Simulation summary

transition-state theory on ωB97M-V//r2SCAN+rVV10 with a CCSD(T) cluster correction run on Cl-passivated Si(001)-(2×1) with −1.5% biaxial in-plane strain, reaction SiCl2(g) + Cl* → SiCl3* (insertion in a surface bond) at a surface Si atom, 2.29 nm² slab cell (remark: not checked against measurements) finished: log10 of the rate coefficient in s⁻¹ for crossing the barrier out of the adsorbed state at 800 °C = 8.7
transition-state theory on HSE06-D3(BJ)//r2SCAN+rVV10 run on Si(110) surface with all other surface sites capped by H, reaction SiH3CH3(g) → SiH2CH3* + H* (dissociative adsorption) at two bonded surface atoms (bare Ge and bare Ge), 1.25 nm² slab cell (remark: r2SCAN+rVV10 missed its lab check on barriers) finished: log10 of the rate coefficient in s⁻¹ for crossing the barrier out of the adsorbed state at 800 °C = 8.6, log10 of the rate coefficient in s⁻¹ for crossing the barrier out of the adsorbed state at 1000 °C = 9.1
transition-state theory on rev-vdW-DF2//r2SCAN+rVV10 run on a-SiO2 (4.1 OH/nm²), reaction O-H* + Si2H6 → O-SiH2(SiH3)* + H2 (first ligand exchange), periodic cell with a 1.45 nm² cross section (remark: r2SCAN+rVV10 missed its lab check on barriers; one patch of a glass that a learned potential made) finished: common logarithm of the rate coefficient in s⁻¹ for reaction from the adsorbed state at T = 300 °C = -1.5, common logarithm of the rate coefficient in s⁻¹ for reaction from the adsorbed state at T = 400 °C = 0.2